crystal, space group, system, functional, remark, EA [eV]
Mg2SSe(1 1 0), I-42d, film thickness 12.3 Å, PBEsol, -, 3.42
dilead trioxide (Pb2O3), Pnma, "(0 0 1) surface, film thickness 8.8 Å", r²SCAN+rVV10, -, 4.22
K2Li3Br5, C2/m, "(010) surface, 6.3 Å film", HISS, -, 1.59
SiSn(11-20), P63mc, 4.2-Å-thick slab passivated with hydrogen, PBEsol, -, 2.78
UBi2O6(11-20), P-3m1, film thickness 5.8 Å, PBEsol, -, 4.30
ZrSn4S10, C2/m, "freestanding sheet, 1-layer", HSE06+D3(BJ), -, 5.46
potassium hexafluoroosmate(V) (KOsF6), R-3, "(11-20) surface, film thickness 7.5 Å", HSE06, -, 5.43
CsTlCu2Cl4, I222, "(100) surface, 7.4 Å film", LDA, -, 2.92
LaAgOSe(1 0 0), P4/nmm, film thickness 10.2 Å, HSE06, -, 2.47
CsRb4Br5(1 1 0), I4/mmm, film thickness 6.9 Å, r2SCAN, -, 1.02
silicon monotelluride (SiTe), C2, "freestanding sheet, 3 layers thick", MS1, -, 3.44
tungsten dinitride (WN2), P6422, "(11-20) surface, film thickness 6.8 Å", HISS+SOC, -, 5.58
NaPdO6I, P312, "(11-20) surface, 5.1 Å film", r2SCAN, -, 6.95
BaCoTe2O8(1 0 0), C2/m, film thickness 8.4 Å, PBEsol, -, 5.01
Rb2MgCl2I2(1 0 0), I4/mmm, film thickness 10.2 Å, r2SCAN, -, 1.67
CoAsO4, C2/m, "freestanding sheet, 4 layers thick", rVV10, -, 6.20
FeBi2F8(0 1 0), C2/m, film thickness 3.7 Å, r²SCAN+rVV10, -, 3.23
Rb3CrH6(1 1 0), Fm-3m, film thickness 9.3 Å, r2SCAN, -, 1.55
Li2TaO3(0 1 0), C2/m, film thickness 4.4 Å, WC, -, 2.78
lanthanum yttrium sulfide (LaYS3), P21/m, "(1 1 0) surface, film thickness 10.6 Å", HSE06, -, 4.08
potassium hexafluoroarsenate(V) (KAsF6), C2/m, "(0 1 0) surface, film thickness 15.4 Å", HISS, -, 2.75
Bi2Se2Te, -, freestanding sheet, sX-LDA, doubtful, 4.80
InAl3N2P2(11-20), P3m1, film thickness 7.0 Å, HSE06, -, 3.77
stannous selenide (SnSe), -, freestanding sheet, PBEsol, -, 3.52